Within DFT (r2SCAN), hcp-Ru STGB (20-21)[1-210] with Mo solute (one solute per 0.72 nm² of GB, occupying the Ru site that is most compressed) (remark: this method missed its lab check) is found to have a segregation energy from a substitutional site in bulk Ru (negative if bound) of 0.05 eV. Si at the coincidence interface of Ru(0001) with Ti-terminated TiN(111) (one solute atom per 1.01 nm², matched at 16:13 surface cells, rotated by 13.9°, TiN strained by 0.3% and 0.3%) was studied in RPBE (remark: not checked against measurements; an idealized interface, with no sites tried inside the TiN), where its segregation energy from a substitutional site in bulk Ru (negative if bound) (most stable site) equals -0.59 eV. Within RPBE, titanium at the coincidence interface joining Ru(0001) to β-Si3N4(0001) (solute coverage 1 atom per 1.58 nm², 25:3 coincidence cell, 30° rotation, Si3N4 strained 2.6% and 2.6%) (remark: not checked against measurements; an idealized interface, with no sites tried inside the Si3N4) is found to have a segregation energy from a substitutional site in bulk Ru (negative if bound) (most stable site) of -1.12 eV.